Q: What does rSCAN give for Au(001) (d_slab = 8.3 Å)?
A: The mean density of states in a window of roughly ±0.2 eV centred on E_F is 0.267 states/eV per atom.